{"compound": "HfSi₄Zr₃", "space_group": "Pmma, No. 51", "method": "MACE-MPA-0 (machine-learned potential)", "minimum optical phonon frequency ω_min at the Γ point (imaginary modes negative) [cm⁻¹]": -30.63}
{"compound": "Cu2Mg2CO", "space_group": "R3m", "method": "SevenNet-0 (machine-learned potential)", "minimum optical phonon frequency ω_min at the Γ point (imaginary modes negative) [cm⁻¹]": 69.62}
{"compound": "C₂HfSi", "space_group": "P6₃mc, No. 186", "method": "SevenNet-l3i5+D3(BJ) (machine-learned potential)", "minimum optical phonon frequency ω_min at the Γ point (imaginary modes negative) [cm⁻¹]": 42.82}
{"compound": "nantokite (ClCu)", "system": "uniaxial ε_[110] = +4.5%, ε⊥ = 0", "method": "PET-OMAD-S+D3(BJ) (machine-learned potential)", "minimum optical phonon frequency ω_min at the Γ point (imaginary modes negative) [cm⁻¹]": 150.6}
{"compound": "Ga₂SSe", "space_group": "P3̄m1, No. 164", "method": "LDA", "minimum optical phonon frequency ω_min at the Γ point (imaginary modes negative) [cm⁻¹]": 16.61}
{"compound": "AuCsO₂", "space_group": "P6₃/mmc, No. 194", "method": "MACE-MPA-0 (machine-learned potential)", "minimum optical phonon frequency ω_min at the Γ point (imaginary modes negative) [cm⁻¹]": -158.9}
{"compound": "MoSeTe", "space_group": "R3m, No. 160", "method": "PBE+D3(BJ)", "minimum optical phonon frequency ω_min at the Γ point (imaginary modes negative) [cm⁻¹]": 139.0, "mean clamped-ion dielectric constant": 16.83, "mean long-wavelength refractive index": 4.103}
{"compound": "O₉SW₂", "space_group": "Cmmm, No. 65", "method": "PET-OMat-S (machine-learned potential)", "minimum optical phonon frequency ω_min at the Γ point (imaginary modes negative) [cm⁻¹]": -719.1}
{"compound": "rocksalt NZr", "space_group": "Fm3̄m, No. 225", "system": "-2.4% [001] uniaxial strain", "method": "SevenNet-l3i5 (machine-learned potential)", "minimum optical phonon frequency ω_min at the Γ point (imaginary modes negative) [cm⁻¹]": 450.9}
{"compound": "Si", "space_group": "C2/m, No. 12", "system": "+0.8% isotropic strain within the (001) plane", "method": "r²SCAN", "minimum optical phonon frequency ω_min at the Γ point (imaginary modes negative) [cm⁻¹]": 101.9}
{"compound": "CrN₃NbTi", "space_group": "P3m1, No. 156", "method": "PET-OMat-S (machine-learned potential)", "minimum optical phonon frequency ω_min at the Γ point (imaginary modes negative) [cm⁻¹]": 115.3}
{"compound": "AlGaN₂", "space_group": "P3m1, No. 156", "system": "-1% isotropic strain within the (0001) plane", "method": "PBEsol", "minimum optical phonon frequency ω_min at the Γ point (imaginary modes negative) [cm⁻¹]": 178.6}
{"compound": "InGaPAs", "space_group": "R3m", "system": "+1.5% biaxial strain in the (0001) plane", "method": "LDA", "minimum optical phonon frequency ω_min at the Γ point (imaginary modes negative) [cm⁻¹]": 55.91}
{"compound": "RuCoAl2", "space_group": "P4/mmm", "system": "-2.4% biaxial strain in the (001) plane", "method": "r²SCAN", "minimum optical phonon frequency ω_min at the Γ point (imaginary modes negative) [cm⁻¹]": 196.0}
{"compound": "BeO₂Zn", "space_group": "P3m1, No. 156", "system": "-1.5% [11̄00] uniaxial strain", "method": "PBE", "minimum optical phonon frequency ω_min at the Γ point (imaginary modes negative) [cm⁻¹]": 176.2, "mean clamped-ion dielectric constant": 3.859}
{"compound": "LuO₃Sc", "space_group": "P3m1, No. 156", "method": "SevenNet-0 (machine-learned potential)", "minimum optical phonon frequency ω_min at the Γ point (imaginary modes negative) [cm⁻¹]": 133.6}
{"compound": "Au₂CsI₃", "space_group": "Cmcm, No. 63", "method": "PET-OMat-S (machine-learned potential)", "minimum optical phonon frequency ω_min at the Γ point (imaginary modes negative) [cm⁻¹]": -34.26}
{"compound": "InGaSe2", "space_group": "P-6m2", "method": "revPBE+D3(BJ)", "minimum optical phonon frequency ω_min at the Γ point (imaginary modes negative) [cm⁻¹]": 19.25}
{"compound": "GaO₄V", "space_group": "I4̄m2, No. 119", "method": "PBE", "minimum optical phonon frequency ω_min at the Γ point (imaginary modes negative) [cm⁻¹]": -352.6}
{"compound": "ZrNbN2", "space_group": "P4/mmm", "system": "+1.2% biaxial strain in the (001) plane", "method": "r²SCAN", "minimum optical phonon frequency ω_min at the Γ point (imaginary modes negative) [cm⁻¹]": 146.6}
{"compound": "Ga2SeTe2", "system": "sheet, on the lattice of Sb2SeTe2", "method": "PBEsol", "minimum optical phonon frequency ω_min at the Γ point (imaginary modes negative) [cm⁻¹]": -136.0}
{"compound": "CaHgSn2", "space_group": "P4/mmm", "method": "PET-OMat-S (machine-learned potential)", "minimum optical phonon frequency ω_min at the Γ point (imaginary modes negative) [cm⁻¹]": 45.09}
{"compound": "BC₂N", "space_group": "Pmm2, No. 25", "system": "-2.25% isotropic strain within the (100) plane", "method": "PBE", "minimum optical phonon frequency ω_min at the Γ point (imaginary modes negative) [cm⁻¹]": 707.1, "mean clamped-ion dielectric constant": 5.641}
{"compound": "HgSTeZn", "space_group": "Pmm2, No. 25", "system": "-0.8% isotropic strain within the (001) plane", "method": "PBE", "minimum optical phonon frequency ω_min at the Γ point (imaginary modes negative) [cm⁻¹]": 29.76}